Crystal; Space group; Case; Method; Remark; Result
Ta-doped In2O3 (Ia-3, 9.5×10²⁰ cm⁻³, 3.12% of In sites substituted); -; periodically repeated neutral dopants, site with 6 O neighbors and point symmetry 2, r2SCAN lattice constants of the pristine host, no SOC; LAK on r2SCAN geometries; "not checked against measurements; another form is close in energy, and other methods may prefer it"; "zone-folding-corrected Fermi velocity ratio vF(doped)/vF(undoped band) 0.92; fraction of spectral weight remaining in the unfolded band at the Fermi surface (FS) 91 %; site-projected band weight on Ta (Fermi surface) 4.2 %; percentage contribution of the replaced atom to the undoped band at the Fermi level 1.7 %"
monoclinic HfO2; P21/c, #14; Ti-H pair (Ti_Hf–H_i), charge +1, C1 symmetry, local vibrational mode: the 2nd highest of 2, a bend or wag of H across its bond to O; PBEsol at r2SCAN's lattice; -; harmonic frequency ω 931 cm^-1
SiH3N(CH3)2* on Mo(110); -; -; detailed balance with unit sticking on optB88-vdW//rev-vdW-DF2; "the same calculation in rev-vdW-DF2 missed its lab check on binding energies; some starts fell apart, so it may be short-lived"; "common logarithm of the desorption rate coefficient k_des in s⁻¹ at 200 °C -11.4; common logarithm of the desorption rate coefficient k_des in s⁻¹ at 300 °C -6.2; common logarithm of the desorption rate coefficient k_des in s⁻¹ at 400 °C -2.5"
LaGeI; P-3m1, #164; DFT-r2SCAN optimised crystal structure; HSE06; without dispersion, so weakly bound layers or chains may lie too far apart; "resistivity–mean free path product for transport along a, constant-λ approximation 23.9 ×10⁻¹⁶ Ω m²; c-axis ρ₀λ figure of merit in the constant-mean-free-path approximation 2280 ×10⁻¹⁶ Ω m²; product of bulk resistivity and electron mean free path ρ0λ (constant λ, conductivity averaged over directions) 35.6 ×10⁻¹⁶ Ω m²"
Rh(CH2CHCH2)(CH2CHCH)(a) → Rh(CH2CHCH2)(a) + CH2CHCH(a), RhAl(110), Al/Rh termination; -; -; harmonic transition-state theory on optB88-vdW//rev-vdW-DF2; "the same calculation in rev-vdW-DF2 missed its lab check on barriers; no saddle, as the path falls straight to the products"; "log₁₀ of the forward rate constant kf (s⁻¹) at 200 °C 1.9; log₁₀ of the forward rate constant kf (s⁻¹) at 300 °C 3.8; log₁₀ of the forward rate constant kf (s⁻¹) at 400 °C 5.2; log10 of the backward rate constant in site⁻¹ s⁻¹ at 300 °C and unit coverages 12.4"
sapphire (Al2O3); -; Ba replacing Al, 1×10²⁰ cm⁻³ defects in the -1 charge state, Ba displaced from the lattice site on relaxation, without phonon–carrier scattering; PBEsol (partly with r2SCAN force constants) + T-matrix and Boltzmann transport; "the same calculation in r2SCAN missed its lab check on dopants that give free carriers; the defect's scattering is probably a little low"; "avg. phonon-defect scattering rate (ΔIFC only, f = 2 THz) 0.90 ns⁻¹; avg. phonon-defect scattering rate (ΔIFC only, f = 3 THz) 4.4 ns⁻¹; avg. phonon-defect scattering rate (ΔIFC only, f = 4 THz) 14 ns⁻¹; avg. phonon-defect scattering rate (ΔIFC only, f = 6 THz) 140 ns⁻¹; avg. phonon-defect scattering rate (ΔIFC only, f = 8 THz) 190 ns⁻¹; avg. phonon-defect scattering rate (ΔIFC only, f = 12 THz) 250 ns⁻¹"
gas-phase dissociative ionization e⁻ + AlBr3(SMe2) → AlBr3 + Me2S⁺ + 2 e⁻; -; -; PBE0-D3(BJ)//ωB97X-D3(BJ); not checked against measurements; thermochemical onset at 0 K 9.78 eV
a free-standing (001) film of 6 cation layers cut from monoclinic (P21/c) ZrO2; -; bare; HSE06 on r2SCAN+rVV10 geometries; not checked against measurements; "γ_surf (mean of both faces) 1.5 J/m²; relative energy ΔE referenced to monoclinic P21/c bulk 412.2 meV per cation; magnitude of the vacuum-level step across the film 0.00 eV"
GeO2 (amorphous); -; reaction Ge-O + HF → Ge-F + H-O of one molecule with one Ge-O bond, for one 1.77 Å Ge–O bond selected for low product energy, attacked Ge coordinated by 4 O, leaving O by 2 Ge, Ge–O–Ge angle 114°; r2SCAN+rVV10; "this method missed its lab check on reaction energies; a learned potential made the glass"; net reaction energy E_rxn (reference: molecule in vacuum and empty glass matrix, negative values favorable) -1.03 eV
N_O defect in amorphous InGaZnO4 with a low mass density of 5.53 g cm⁻³; -; at an O site with original bond lengths of 1.81 and 1.90 Å (Ga–O) and 2.14 Å (In–O); HISS; "a learned potential made the glass; not checked against measurements, and a related check on crystals missed; one site in one model"; "energy of reaction of ½N2 with the oxygen vacancy of charge 0 to give a filled site of charge -1 (Fermi level at the bottom of the conduction band, negative if energetically favourable) 0.19 eV; energy of reaction of ½N2 with the oxygen vacancy of charge +2 to give a filled site of charge -1 (Fermi level at the bottom of the conduction band, negative if energetically favourable) -0.02 eV"
In_5/ZrN(100) (clean surface); -; no reaction with the surface; r2SCAN+rVV10; "this method missed its lab check; the program warned about an electronic state"; energy of the heaped or upright form less the flat-lying form 0.49 eV
gas-phase dissociative ionization e⁻ + Te(OMe) → Te + OCH3⁺ (rearranged) + 2 e⁻; -; -; PBE0-D3(BJ)//ωB97X-D3(BJ); not checked against measurements; thermochemical onset at 0 K 9.39 eV
α-quartz SiO2; P3221, #154; As-B pair (As_Si–B_Si), charge +1, spin 1/2, about C1 symmetry, nucleus: O with 1 B at 1.49 Å and 1 Si at 1.70 Å, with the most spin; r2SCAN on HSE06 geometries; "HSE06, which gave the structure, may spread the hole too far; in a test radical the isotropic part was over 25% off the all-electron value"; "isotropic hyperfine parameter a for ¹⁷O -68.8 MHz; anisotropic ¹⁷O hyperfine coupling constant b (A∥ = a + 2b) -81.5 MHz"
Co(CH2CHCH2)(ads) on CoAl(110) with Al/Co termination; -; -; RPBE//rev-vdW-DF2; "the same calculation in rev-vdW-DF2 missed its lab check; the program warned about an electronic state"; energy of formation from Co(s), CH4(g) and H2(g) 3.57 eV
one H atom captured in an O vacancy in a-InGaZnO_x (In:Ga:Zn = 1:2:1); -; mean value over the sites; DD-PBE0; "a learned potential made the glass; not checked against measurements; some of its traps are shallow in r2SCAN, and may ionise in a larger cell"; "(1+/1-) CTL below the CBM -0.13 eV; energy separation EC − ET for the +1/-1 transition, each charge state having made any downhill hop -0.23 eV"
gas-phase dissociation Si(nPr)⁻ → Si + nPr⁻; -; -; ωB97M-V//ωB97X-D3(BJ); not checked against measurements; 0 K dissociation energy 3.69 eV
reaction Ru(C2H5)Cp(CO)2* + O* → Ru(CH3CH)Cp(CO)2* + OH* on Ru(0001) precovered with 5.0 O per nm²; -; 1.59 nm² of surface per periodic cell; rev-vdW-DF2; -; "transition-state C–H bond length for the bond being broken 1.47 Å; H···O distance in the TS geometry (bond making) 1.34 Å; absolute value of the transition-state imaginary frequency, frozen slab 1437 cm^-1; q_ads(TS), net Bader charge -1.33 e; ZPE correction to the forward barrier -0.20 eV"
Cl abstraction from SiCl3N(C(CH3)(NCH3))(CH3)* by the Si-terminated IrSi(011) surface (lattice constants b < a < c) to give SiCl2N(C(CH3)(NCH3))(CH3)* and Cl*; -; -; harmonic transition-state theory on optB88-vdW//rev-vdW-DF2; "the same calculation in rev-vdW-DF2 missed its lab check on barriers; a lower, chelated state may have been missed; DFT didn't follow the whole path"; "log₁₀ of the forward rate constant kf (s⁻¹) at 200 °C 8.5; log₁₀ of the forward rate constant kf (s⁻¹) at 300 °C 9.2; log₁₀ of the forward rate constant kf (s⁻¹) at 400 °C 9.7"
bare Si(100), with buckled dimers (p(2×2)); -; "surface Si atom (bonded to 3 Si, and to Mg of the adsorbate; level with the adsorbate-free surface's top heavy atom; one of 2 alike) beside intact adsorbed MgCp2, coverage 0.85 per nm²"; r2SCAN ΔSCF on r2SCAN+rVV10 geometries; "its lab check passed, but had no case like this; partly dissociated, with a bond stretched by over 18%"; "binding energy Eb of the silicon 2p3/2 level with respect to the vacuum level of the surface without adsorbates (calibrated to one measured line) 103.81 eV; Si 2p3/2 binding energy shift relative to the substrate peak -0.43 eV; initial-state contribution to the Si 2p3/2 core-level shift relative to the substrate peak -0.36 eV; relaxation contribution to the Si 2p3/2 chemical shift with respect to the substrate peak -0.07 eV"
Ti replacing Si at the coherent interface between C54-TiSi2(001) and O-terminated α-quartz SiO2(0001); -; 1 antisite per 0.59 nm², 1:1 surface-cell coincidence, twist 0.1°, SiO2 strain -2.9% and -3.4%, axes set so that a < b < c; r2SCAN; "not checked against measurements; an idealized interface, with no sites tried inside the SiO2; the host has moments that may be an artifact; the conductor would break within itself first; the fracture surfaces are metastable; the bare oxygen-rich face may have a lower form"; ΔE_seg^s, bulk TiSi2 substitutional site → TiSi2 fracture surface, antisite atom (negative if segregation is favored) -1.26 eV
gas-phase reaction BBr3 + HF → BFBr2 + HBr; -; -; CCSD(T)//PBE0-D3(BJ); -; ΔH_298K for the reaction -64.3 kJ/mol
clean (111) surface of bixbyite In2O3; -; reaction InCl3(py)* + 3 H* (on O) → In vacancy holding 3 H + InCl3(py)(g) (py = pyridine) at a top In atom (originally bonded to 5 O), simulation cell with a 1.78 nm² cross-section parallel to the surface; RPBE//r2SCAN+rVV10; "not checked against measurements; a state may be metastable; the last uptake includes an O atom's return to its site"; E_des(etch product) 0.48 eV
ScAl; Pm-3m; stoichiometric crystal; r2SCAN + transition-state theory with r2SCAN vibrations; "this method missed its lab check on diffusion in compounds; a lower path may exist"; "Arrhenius activation energy of the Al net-transport diffusion coefficient (not the tracer one) at 300 °C 2.97 eV; log10 D_Al (cm²/s) at 100 °C, net transport, not tracer -39.6; log10 D_Al (cm²/s) at 300 °C, net transport, not tracer -25.7; log10 D_Al (cm²/s) at 400 °C, net transport, not tracer -21.8; frequency factor D0 for net Al transport (not the tracer value) 3 cm²/s; activation volume for net-transport (non-tracer) diffusion of Al 1.16 atomic volumes"
the reaction Ti(CH3CH(CH3)O)3(NH2)* → Ti(CH3CH(CH3)O)3* + NH2* on N/Ti-terminated TiN(100); -; -; r2SCAN+rVV10//rev-vdW-DF2; "the same calculation in rev-vdW-DF2 missed its lab check; the top lies below the separated reactants or products"; activation energy from the adsorbed reactant 1.80 eV
amorphous In-Ga-Zn oxide (In:Ga:Zn = 2:1:2); -; "Zn atom (bonded to 4 O; 3.66 Å from the defect) at an O vacancy (charge 0; the missing O was bonded to 2 In and 2 Zn; nearest metals Zn at 1.6 Å, Zn at 1.7 Å, In at 1.9 Å, In at 2.6 Å and Ga at 3.4 Å)"; r2SCAN; "not checked against measurements; a learned potential made the glass; with the core hole its sign may differ"; "initial-state Zn 1s core-level binding energy shift relative to the Zn average in the defect-free film 0.29 eV; initial-state chemical shift of the Zn 1s XPS binding energy from the same atom's defect-free value -0.05 eV"
Ir; Fm-3m, #225; pulled along [100] under a steady isostatic pressure of 4 GPa, otherwise free to deform, stress and strain zeroed after pressurization; RPBE; past the first instability in r2SCAN; "true tensile stress σ at ε = 27.5% 48.0 GPa; true tensile stress σ at ε = 30% 47.4 GPa; true tensile stress σ at ε = 32.5% 46.3 GPa"
bare (110) face of tungsten; -; "MoOCl4 adsorbed on a full inhibitor layer of butanal (bound by butanal → C4H7O* + ½ H2; 4.0 per nm²), less one molecule per cell,, cell footprint 1.48 nm²"; transition-state theory on r2SCAN+rVV10; "not checked against measurements; with estimated vibrations"; "Ea(molecular desorption, 400 °C) in the Arrhenius rate law 3.83 eV; log₁₀ of the Arrhenius prefactor for desorption of the intact molecule, in s⁻¹, at 400 °C 18.0; log10 of the rate constant for non-dissociative desorption in s⁻¹ at 250 °C -19.0; log10 of the rate constant for non-dissociative desorption in s⁻¹ at 400 °C -10.7; log10 of the rate constant for non-dissociative desorption in s⁻¹ at 550 °C -5.5"
wurtzite AlN co-doped with Mg (16.7% of cation sites) and Si (16.7% of cation sites); -; no applied stress, one SQS realization with cell contents Al32Mg8Si8N48; r2SCAN+rVV10; -; "effective coordination number (ECN) of N 3.7; average bond length of N 1.870 Å"
inverse perovskite La3InN; -; DFT-r2SCAN optimised crystal structure; r2SCAN+SOC + Boltzmann transport with a constant mean free path; "not checked against measurements; without dispersion, so weakly bound layers or chains may lie too far apart"; "orbital contribution to the transverse MR ratio (3-axis avg., B·λ = 100 T·nm) 1.2 %; orbital contribution to the transverse MR ratio (3-axis avg., B·λ = 1000 T·nm) 22 %; relative resistivity change from orbital motion in a longitudinal magnetic field, averaged over three axes at Bℓ = 100 T nm 0.34 %; relative resistivity change from orbital motion in a longitudinal magnetic field, averaged over three axes at Bℓ = 1000 T nm 3.3 %"
Ti substituting for Si at the coincidence interface of C54 TiSi2(001) with two sheets of graphene; -; substituting on the most open Si site, one antisite atom per 0.59 nm², matched at 1:4 surface cells, rotated by 0.1°, graphene strained by -2.8% and -3.4%, with a the shortest axis and c the longest; r2SCAN+rVV10; "not checked against measurements; an idealized interface, with no sites tried inside the graphene; the antisite atom relaxes over 1 Å off that site"; solute segregation energy, referenced to a substitutional site in bulk TiSi2 (negative values favour segregation) -1.00 eV
ZrO2:Sc,Ta (12.5 and 12.5 cat%, respectively) in the monoclinic P21/c phase; -; no applied stress, one SQS realization with cell contents Zr24Sc4Ta4O64; HSE06; not checked against measurements; ⟨ε∞⟩ 4.54
wurtzite Ga0.75Sc0.25N with Al on 16.7% of the cation sites; -; stress-free, one quasi-random Ga28Sc12Al8N48 cell, single domain; r2SCAN+rVV10; -; "clamped-ion piezoelectric stress constant e33 -0.81 C/m²; e33^int 2.48 C/m²; elastic constant C33 without internal-strain relaxation 385 GPa"